{"formula": "amorphous In-Ga-Zn oxide (In:Ga:Zn = 3:1:2)", "case": "In atom (bonded to 6 O; 2.89 Å from the defect) at interstitial H (charge -1; as a hydroxyl; nearest metals Zn at 2.5 Å, Ga at 2.9 Å, In at 2.9 Å, Ga at 2.9 Å and In at 3.0 Å)", "xc": "LAK on r2SCAN geometries", "remark": "such values missed their lab check, which had only other elements; a learned potential made the glass; it may ionize in a larger cell; metals trap two of the electrons, and in HSE06 such forms are almost never as stable as charge +1", "quadrupole coupling C_Q of ¹¹⁵In [MHz]": -115}
{"formula": "bulk crystalline LaF3", "sg": "P-3c1", "case": "etch reaction LaF3(s) + 2 HI(g) → LaFI2(g) + 2 HF(g)", "xc": "rev-vdW-DF2//r2SCAN+rVV10", "remark": "only r2SCAN+rVV10 has a lab check's verdict", "overall reaction energy per atom removed [eV]": 4.21}
{"formula": "amorphous InGaZnO4 with 6.9 OH per nm²", "case": "N atom (bonded to 2 C and Zr, and to Ga of the surface) of intact adsorbed Zr(NMe2)4, coverage 0.86 per nm²", "xc": "r2SCAN+rVV10", "remark": "one small patch, and a learned potential made the glass; the surface is metastable, as it has a lower form; at best metastable, as a reacted form is lower", "shortest bond length N-C [Å]": 1.46, "longest bond length N-C [Å]": 1.47, "bond length N-Zr [Å]": 2.27, "bond length N-Ga (to the surface) [Å]": 2.00, "height above the adsorbate-free surface's top heavy atom [Å]": 1.1}
{"formula": "Ru(0001), with a quarter layer of O in hcp hollows (2×2)", "case": "etch step *Ru + *OH + HBr(g) → *Ru-Br + H2O(g) (HBr turning OH into H2O; once the site has reacted with 1 HBr), 1.01 nm² cell", "xc": "r2SCAN+rVV10", "remark": "not checked against measurements; other bonds change too; the reference surface relaxed to a lower form", "reaction energy (from the separated reactants to the separated products) [eV]": -1.32}
{"formula": "organosilicate glass (SiCOH) with CH3/Si = 2/3 (Si27C18O45H54 model)", "case": "one Xe atom, static structure, most stable location in one simulation box, center-to-nearest-atom distance in undisturbed glass: 2.69 Å, shortest contact: Xe···H 2.98 Å", "xc": "r2SCAN+rVV10", "remark": "the glass is a bond-switching model", "Bader charge of Xe [e]": 0.04, "largest displacement of an atom of the glass [Å]": 0.38, "strain energy of the glass [eV]": 0.06}
{"formula": "gaseous MoOClI", "case": "name: chloroiodooxomolybdenum", "xc": "binary-encounter-Bethe (BEB) theory on Hartree-Fock orbitals with an ωB97M-V threshold", "remark": "not checked against measurements; its ionization threshold is unsure; Hartree-Fock's electronic state may differ from DFT's", "total electron-impact ionization cross section at 70 eV [Å²]": 12.9, "total electron-impact ionization cross section at 100 eV [Å²]": 12.4, "total electron-impact ionization cross section at 200 eV [Å²]": 9.71, "total electron-impact ionization cross section at 500 eV [Å²]": 5.67, "total electron-impact ionization cross section at 1000 eV [Å²]": 3.43}
{"formula": "gaseous Nb(NMe2)4", "case": "name: tetrakis(dimethylamido)niobium", "xc": "ωB97M-V//ωB97X-D3(BJ)", "remark": "not checked against measurements; a ground state's spin is unsure; the ion is at best metastable", "adiabatic electron affinity [eV]": -0.25, "anion vertical detachment energy [eV]": 0.22}
{"formula": "Ru at the Σ17 (530)[001] symmetrical tilt grain boundary in body-centred cubic Mo", "case": "X_Mo substitutional at the GB, distance to GB plane 3.0 Å, one X atom per 0.87 nm²", "xc": "r2SCAN", "remark": "this method missed its lab check", "segregation energy from a substitutional site in bulk Mo (negative if bound) [eV]": -0.37}